Computed values

SbVO4 (No. 14), (001) facet, film 5.2 angstroms in thickness by HSE06 (remark: not the ground state; doubtful: this k-mesh is coarse for a metal) -> conduction band minimum below the vacuum level 4.50 eV
U2MoWN8 (I4/mmm) by HSE06 -> ΔH_f -0.36 eV atom⁻¹
RuIr3 (No. 221), (111) facet, film 8.8 angstroms in thickness by HSE06 (remark: doubtful) -> DOS near E_F (about ±0.2 eV) 0.831 states/eV per atom
WMo9Ge4Si2 (No. 1), Al-for-Si substitution (Al_{Si}) (next to 10 Mo), 1/4 substitution by r2SCAN -> length of lattice vector a 4.947 Å, length of lattice vector b 7.349 Å, c-axis length 7.372 Å, ⟨d⟩ from the doped site to its 10 NNs 2.719 Å, ΔV/V (per-atom volumes) 0.528 %
Ba2CP2Br2 (No. 12) by PBEsol -> bulk modulus B_0 28 GPa
Ti2N (P-3m1), neutral N vacancy, 27-atom cell by HSE06 -> DOS near E_F (about ±0.4 eV) 0.556 states/eV per atom
FeNiAs (No. 157), neutral Fe vacancy (V_{Fe}), 27-atom supercell, elemental reference states by PBEsol (remark: not the ground state) -> E_form -0.16 eV
SrMg2Ti2O7 (No. 8) by r²SCANh -> calculated VBM–CBM gap 2.25 eV
monoclinic lanthanum oxyorthosilicate, B-for-Si substitution (B_{Si}), 1/4 substitution by AM05 -> net spin magnetisation per cell 0.999 μB, maximum site-projected spin moment 0.505 μB
MgCrP2O7 (No. 5), neutral O vacancy (V_{O}) (site 4 of 4), cell size N_atoms = 33 by HSE06 -> calculated width of the largest electronic gap close to E_F 3.666 eV, calculated ε(lowest unoccupied) − ε(highest occupied) 3.666 eV, net spin magnetisation per cell 12 μB, maximum site-projected spin moment 3.388 μB
Ni2AgCuIn8 (No. 89), (110) facet, film 13.9 angstroms in thickness by BEEF-vdW (remark: doubtful: it includes the strain energy of another functional's geometry) -> specific surface energy 0.53 J/m²
Cu3Sn (No. 139), Au-for-Cu substitution (Au_{Cu}) (site 2 of 2), 1/24 substitution by HSE06 -> substitution energy E_sub 0.00 eV
ZrNbI6 (No. 12) by PBEsol -> DOS near E_F (about ±0.4 eV) 0.762 states/eV per atom
BeCd2HgTe4 (Pmm2), neutral Te vacancy (next to 1 Be), 32-atom cell by r2SCAN -> max. displacement of host atoms 2.830 Å
Sc2BiSbTe6 (No. 8), two-dimensional crystal, layer number N = 1 by HSEsol (remark: doubtful) -> conduction band minimum below the vacuum level 4.28 eV
SrBi2O4 (No. 166), Pb-for-Bi substitution (Pb_{Bi}), 1/8 substitution by LDA (remark: doubtful: the moment doesn't fit the electron count, so bands are partly filled on this k-mesh) -> net spin magnetisation per cell 0.777 μB, maximum site-projected spin moment 0.134 μB